First-principles data

crystal & symmetry & functional & result \\
\hline
LaYAu2Ge2 & No. 156 & r²SCAN & mean atoms-in-molecules (AIM) basin volume for La 22.3 Å^3; mean atoms-in-molecules (AIM) basin volume for Y 15.2 Å^3; mean atoms-in-molecules (AIM) basin volume for Au 26.3 Å^3; mean atoms-in-molecules (AIM) basin volume for Ge 22.1 Å^3 \\
Ti4Ni3Pd2 & No. 12 & r²SCAN & bare plasma frequency ωpl 2.71 eV; Fermi-surface rms average of vF 2.32 ×10⁵ m/s; λ × ρ0 17.6 ×10⁻¹⁶ Ω m²; minimum unscreened plasma frequency 2.24 eV; maximum Drude plasma frequency 3.05 eV; ρ × λ (best axis) 15.0 ×10⁻¹⁶ Ω m² \\
Ca3Al2Si3 & No. 63 & r²SCAN & closest Si–Si contact distance 2.33 Å; nearest-neighbour Al–Si distance 2.48 Å; nearest-neighbour Ca–Si distance 3.06 Å \\
Li3FeN2 & No. 72 & r²SCAN & average Bader charge of Li 0.86 e; average Bader charge of Fe 1.14 e; average Bader charge of N -1.86 e \\